When a short-circuited capacitor of orthorhombic Pca2_1 Hf$_{0.5}$Zr$_{0.5}$O$_{2}$(001) with NbN(001) electrodes (d = 8 cation planes, ordered cation sublattice, B1-phase NbN strained to be commensurate with the film, one domain, abrupt junctions, P referred to the cubic fluorite parent phase) is calculated with TASK on r2SCAN+rVV10 geometries (remark: the same calculation in r2SCAN+rVV10 missed its lab check; the electrode is strained by up to 6.6%; includes any change in the interface's bonding), the electron barrier with polarization pointing away from the electrode minus that with it pointing toward the electrode is 1.26 eV.
When antipolar orthorhombic Pbca ZrO$_{2}$ with a gallium cation fraction of 6.25% and a compensating oxygen-vacancy concentration of 1.56% of O sites (film constrained in plane to the (001) net of the polar phase, biaxially strained by -1%, own lowest-energy orientation, alloy modeled by one Zr$_{30}$Ga$_{2}$O$_{63}$ SQS) is calculated with r2SCAN+rVV10 (remark: not checked against measurements), the min(a$_{pc}$, b$_{pc}$, c$_{pc}$) is 5.000 angstrom, the intermediate pseudocubic lattice constant is 5.103 angstrom and the longest edge of the pseudocubic cell is 5.208 angstrom.
We ran optB88-vdW on rev-vdW-DF2 geometries on an ordered monolayer of the phosphonic acid C8H19O3P (R-PO(OH)2 → RPO3H* + ½ H2, R = octyl) on unmodified niobium (110) (4.34 molecules/nm², 1 per cell) (remark: not checked against measurements) and found that its reaction energy per molecule relative to the uncoated surface and gas-phase molecules (negative = favorable) is -4.04 eV.
When solid Zr(C16H25NSi)(NMe2)2 (C16H25NSi has SMILES CC(C)(C)[N-][Si](C)(C)[c-]1cc2c(c1)C1CCC2C1) (molecular crystal, space group Pbca, 8 formula units per primitive cell, an ordered model of a disordered crystal) is calculated with r2SCAN+rVV10//rev-vdW-DF2 (remark: the same calculation in rev-vdW-DF2 missed its lab check on differences between like compounds), the static-lattice sublimation energy is 131.2 kJ/mol and the molar enthalpy of sublimation at T = 298 K, taken as the electronic sublimation energy minus 2RT is 126.3 kJ/mol.